DFT results

Within DFT-r2SCAN, CsCl-type YCu is found to have a density of 6.10 g/cm^3, an energy above the lowest-energy combination of other phases of 21 meV/atom, a cohesive energy (E_coh) of 4.23 eV atom⁻¹ and a density of states at the Fermi energy of 0.53 per eV per atom.
Within vdW-DF3-opt2, Sc2I3 in C2/m is found to have a density of 4.67 g/cm^3 and an energy above the lowest-energy combination of other phases of 11 meV/atom.
Within DFT-r2SCAN, Fe64SnSi63 in Pm-3m is found to have a density of 6.95 g/cm^3, an energy above the lowest-energy combination of other phases of 30 meV/atom, a cohesive energy (E_coh) of 4.90 eV atom⁻¹ and a density of states at the Fermi energy of 0.14 per eV per atom.
CuHg2InS4 in I-4 was studied in r2SCAN+rVV10, where its density equals 6.34 g/cm^3, its energy above the lowest-energy combination of other phases equals 14 meV/atom and its cohesive energy (E_coh) equals 3.00 eV atom⁻¹.
Sc4CSb2 in I4/mmm was studied in r2SCAN+rVV10, where its density equals 4.98 g/cm^3, its energy above the lowest-energy combination of other phases equals -21 meV/atom, its cohesive energy (E_coh) equals 5.32 eV atom⁻¹ and its density of states at the Fermi energy equals 0.69 per eV per atom.
SrGaTaO5 in C2/c was studied in DFT-r2SCAN, where its density equals 6.36 g/cm^3, its energy above the lowest-energy combination of other phases equals -5 meV/atom and its cohesive energy (E_coh) equals 6.30 eV atom⁻¹.
La6Fe13Al in I4/mcm was studied in DFT-r2SCAN, where its density equals 6.60 g/cm^3, its energy above the lowest-energy combination of other phases equals 42 meV/atom, its cohesive energy (E_coh) equals 4.40 eV atom⁻¹ and its density of states at the Fermi energy equals 0.81 per eV per atom.
Within r2SCAN+U, CaNi4O8 in R-3m is found to have a density of 4.32 g/cm^3 and an energy above the lowest-energy combination of other phases of 24 meV/atom.
Within DFT-r2SCAN, Y3Ni7Ge4 in Immm is found to have a density of 7.53 g/cm^3, an energy above the lowest-energy combination of other phases of 83 meV/atom, a cohesive energy (E_coh) of 4.88 eV atom⁻¹ and a density of states at the Fermi energy of 0.55 per eV per atom.
Within DFT-r2SCAN, NaZrNi in Cmcm is found to have a density of 4.16 g/cm^3, an energy above the lowest-energy combination of other phases of 207 meV/atom, a cohesive energy (E_coh) of 3.90 eV atom⁻¹ and a density of states at the Fermi energy of 0.37 per eV per atom.
zinc tin arsenide in R3m was studied in r2SCAN+rVV10, where its density equals 5.55 g/cm^3, its energy above the lowest-energy combination of other phases equals 41 meV/atom, its cohesive energy (E_coh) equals 3.03 eV atom⁻¹ and its density of states at the Fermi energy equals 0.02 per eV per atom. Experiment gives ZnSnAs2 (chalcopyrite, I-42d) a density of 5.53 g/cm³ (pycnometric).
HfNbSb in I4/mmm was studied in DFT-r2SCAN, where its density equals 10.42 g/cm^3, its cohesive energy (E_coh) equals 5.60 eV atom⁻¹ and its density of states at the Fermi energy equals 0.51 per eV per atom.